ωB97M-V//ωB97X-D3(BJ) run on dissociative ionization of gaseous Nb(NH2) to Nb + NH2⁺ + 2 e⁻ by electron impact (remark: not checked against measurements) finished: thermochemical reaction threshold ΔE(0 K) = 14.94 eV
CCSD(T)//ωB97X-D3(BJ) run on the gas-phase ion-pair formation e⁻ + SiH3(CH2Ph) → SiH3⁻ + CH2Ph⁺ + e⁻ (remark: not checked against measurements) finished: thermochemical reaction threshold ΔE(0 K) = 9.05 eV
r2SCAN on r2SCAN+rVV10 geometries run on amorphous SiO2 with 4.1 OH groups/nm², reacted Hf(NEtMe)4 (turned into C12H33HfN4 (with H from the slab, on O)), surface coverage 0.69 nm⁻² (remark: one small patch, and a learned potential made the glass; the surface is metastable, as it has a lower form; other products may be lower) finished: ΔE_vac (adsorbate-covered minus adsorbate-free surface) = -0.01 eV
HSE06 on r2SCAN geometries run on amorphous In-Ga-O with In:Ga = 3:1, O atom (bonded to 3 In at 2.07 to 2.17 Å), quenched structure 4, no defects (remark: such values missed their lab check; a learned potential made the glass) finished: nuclear quadrupole coupling constant C_Q of ¹⁷O = 5.30 MHz